DFT results

Within PET-MAD-S 1.6 (machine-learned potential), lithium aluminum selenide (LiAlSe₂) (#164) is found to have a bulk modulus of 55 GPa.
cubic CaNbO₃ was studied in DFT-PBEsol, where its bulk modulus equals 192 GPa.
Within DFT-PBEsol, Zn₅CdS₂Se₄ (#1) is found to have a bulk modulus of 66 GPa.
Zn₂Cu₃Ge (#166) was studied in DFT-PBEsol, where its bulk modulus equals 124 GPa.
PdIn₂ (#225) was studied in BEEF-vdW, where its bulk modulus equals 60 GPa.
InAlO3 (P63/mmc) was studied in PET-OMAD-S (machine-learned potential), where its bulk modulus equals 192 GPa.
VMoP2 (Pmc21) (2 + 2 superlattice) was studied in DFT-PBEsol, where its bulk modulus equals 212 GPa.
Within rVV10, Lu₃H₃I₂ClBr₃ (#8) is found to have a bulk modulus of 30 GPa.
BeHg₂Zn₂Te₅ (#160) was studied in PET-OMat-S (machine-learned potential), where its bulk modulus equals 40 GPa.
Within DFT-PBEsol, Al₅AgSe₈ (#216) is found to have a bulk modulus of 73 GPa.
Within MACE-MPA-0 (machine-learned potential), Mo₄CoSi (#97) is found to have a bulk modulus of 275 GPa.
Within PET-MAD-S 1.6 (machine-learned potential), LiYSe2 (P3m1) is found to have a bulk modulus of 38 GPa.
HfCuNi3Zn (R3m) was studied in DFT-PBEsol, where its bulk modulus equals 185 GPa.
Within DFT-PBEsol, Zr₂MoC₂N (#164) is found to have a bulk modulus of 280 GPa.
Within DFT (LDA), In₂CdF₄ (#139) is found to have a bulk modulus of 50 GPa.
AgNi₂Ga (#123) was studied in DFT-HSE06, where its bulk modulus equals 154 GPa.
ordered Sc₀.₇₅Ga₀.₂₅N (#47) was studied in DFT-r2SCAN, where its bulk modulus equals 214 GPa.
CsCl-type LuPd (Pm-3m) was studied in PET-OMAD-S (machine-learned potential), where its bulk modulus equals 101 GPa.
Cs₂SnClBr₅ (#107) was studied in DFT-PBEsol, where its bulk modulus equals 11 GPa.
CaMg₂AsP (#164) (superlattice with 2/2 periodicity) was studied in PET-MAD-S 1.6 (machine-learned potential), where its bulk modulus equals 54 GPa.
TiZrCGe (#187) was studied in DFT-PBEsol, where its bulk modulus equals 159 GPa.
Within DFT-r2SCAN, CsKLi4LaAcAs4 (Cm) is found to have a bulk modulus of 31 GPa.
Within rigid-ion Morse (force field), ordered Ba₀.₂Ca₀.₈O (#12) is found to have a bulk modulus of 97 GPa.
CsBiS₂ (#160) was studied in DFT-PBEsol, where its bulk modulus equals 40 GPa.
Ca₂WO₅ (#15) was studied in DFT-r2SCAN, where its bulk modulus equals 110 GPa.
Ti₂PtCuAl₂ (#187) was studied in DFT-PBEsol, where its bulk modulus equals 152 GPa.
ScLi₂Sb (#123) was studied in DFT-PBEsol, where its bulk modulus equals 46 GPa.
Within MACE-MPA-0 (machine-learned potential), In₂Ga₅Sb₇ (#160) is found to have a bulk modulus of 46 GPa.
Within PET-OMat-S+D3(BJ) (machine-learned potential), Cs₂RbTlCl₄ (#139) is found to have a bulk modulus of 16 GPa.
Al3BP3As (Pmm2) was studied in MACE-MPA-0 (machine-learned potential), where its bulk modulus equals 89 GPa.
Within PET-OMat-S (machine-learned potential), YLuAl₆ (#187) is found to have a bulk modulus of 70 GPa.
AgCu₃Al₂ (#65) was studied in EAM (force field) (remark: doubtful: it relaxed to a cell whose proportions differ from the given one's by over 8%), where its bulk modulus equals 115 GPa.